r2SCAN-L run on intermetallic Ta4WCr (space group #123) finished: average DOS within approximately ±0.2 eV of the Fermi level = 1.070 states/eV per atom
r²SCAN run on lanthanum zirconium chromium nitride (LaZr2CrN4) (space group #11), neutral La-on-Zr antisite, 32-site supercell (remark: doubtful: differences from other cells or methods may come from unequal k-meshes, smearings or other settings) finished: largest on-site spin moment = 1.696 μ_B
GGA-PBEsol run on calcium yttrium selenide (CaY6Se8) (space group #225), S on the Se site (5-fold site), doped with 12.5% sulfur finished: average DOS within approximately ±0.4 eV of the Fermi level = 0.265 states/eV per atom
r2SCAN-L run on SrCaCu2P2 (space group P-3m1), neutral Ca-on-Cu antisite, 24-atom cell, from the pure elements (remark: doubtful: it includes the strain energy of another functional's geometry) finished: E_f = 1.74 eV
GGA-PBEsol run on ordered Sn0.5Ge0.5 (space group #8) finished: average DOS within approximately ±0.4 eV of the Fermi level = 0.164 states/eV per atom
LC-ωPBE run on monoclinic Sr2CoWO6, Mo on the W site, site fraction 1/4 finished: net μ_spin per cell = 12 μ_B, largest on-site spin moment = 2.688 μ_B
r²SCAN run on B1 CaO, In on the Ca site, site fraction 1/27 finished: substitutional energy = 4.87 eV
r2SCAN+D3(BJ)-ATM run on corundum-type Ga2O3, Au on the Ga site, doped with 6.25% gold finished: net μ_spin per cell = 2 μ_B, largest on-site spin moment = 0.906 μ_B
HSE06 run on intermetallic CuIn (space group #12), Ge on the In site (next to 6 Cu and 6 In), site fraction 1/15 finished: substitutional energy = 0.46 eV
GGA-PBEsol run on lanthanum platinum germanide (La3Pt4Ge4) (space group #71), neutral vacant Ge site (3-fold site), 33 atoms per supercell, pure elements as reference finished: E_f = 2.33 eV
rVV10 run on Sc4Se3STe2 (space group Cm) (remark: doubtful: the gap is so narrow that the bands may be inverted) finished: orientationally averaged effective hole mass (harmonic average) = 0.435 m_e
SevenNet-l3i5 (machine-learned potential) run on Sr2YScAu4Zn4 (space group #12) finished: volume = 22.9 Å3/atom